Simulation summary

rhombohedral Li<sub>2</sub>TlMnBr<sub>6</sub> [R-3, #148] by r²SCAN+U+rVV10 → electron effective mass 1.40 m_e
CsBaVS4 [Pnma] by r²SCAN+rVV10 → electron effective mass 3.60 m_e